Calculated properties

Within rigid-ion Morse (force field), AlCuGe₂O₆ (space group R3) (under 8 GPa) (remark: without LO-TO splitting) is found to have a highest optical phonon frequency at Γ of 948 cm-1.
Rb₂H₂Te (space group C2/c) (biaxial ε_∥ = -0.8%, (100) plane) was studied in mBEEF, where its ΔE vs. the undeformed cell equals 0.793 meV/atom and its direction-averaged in-plane stress σ_ip (positive for tension) equals 0.027 GPa.